Calculated properties

PtAl2 (space group Fm-3m), I trapped at a vacancy of Pt by RPBE on rescaled r²SCAN geometries (remark: not checked against measurements; the lowest interstitial has a host atom off its site, which may take a high barrier to reach; in the undisturbed crystal it would dissolve less, bind to vacancies much more strongly and perhaps move faster) => log₁₀ c$_{v}$ for 50% I trapping at 100 °C (c$_{v}$ in vacancies per host atom) -33.4, log₁₀ c$_{v}$ for 50% I trapping at 400 °C (c$_{v}$ in vacancies per host atom) -18.4, log₁₀ c$_{v}$ for 50% I trapping at 800 °C (c$_{v}$ in vacancies per host atom) -11.4